DFT results

* ordered BiHf2.5Ti8.5O24 (space group P1): hybrid DFT (HSE06) ρ_calc 6.11 g/cm³, decomposition energy ΔEd (compound minus competing phases) 65 meV atom⁻¹
* YScAl (space group P63/mmc): DFT (r2SCAN) ρ_calc 3.70 g/cm³, decomposition energy ΔEd (compound minus competing phases) 21 meV atom⁻¹, atomisation energy per atom 4.25 eV/atom, DOS at EF 0.98 per eV per atom
* TaMo7Ge4Si12 (space group P4/mmm): DFT (r2SCAN) ρ_calc 7.37 g/cm³, decomposition energy ΔEd (compound minus competing phases) 38 meV atom⁻¹, atomisation energy per atom 5.32 eV/atom, DOS at EF 0.11 per eV per atom
* Ta15NbW16O87Te (space group R3m): r2SCAN+rVV10 ρ_calc 6.43 g/cm³, decomposition energy ΔEd (compound minus competing phases) 76 meV atom⁻¹, atomisation energy per atom 6.88 eV/atom